DFT results

formula & system & functional & remark & C_Q (e²qQ/h) of ¹⁷O [MHz] \\
\hline
amorphous InGaZnO₄ generated with a cooling rate of 270 K/ps & O atom (bonded to 2 In and 2 Zn; 3.13 Å from the defect) at interstitial H (charge +1; as a hydroxyl; nearest metals Zn at 2.4 Å, Zn at 2.6 Å, In at 2.7 Å, Ga at 3.0 Å and In at 3.0 Å) & LAK on r²SCAN geometries & such values missed their lab check; a learned potential made the glass; includes a lasting rearrangement of the glass & 2.76 \\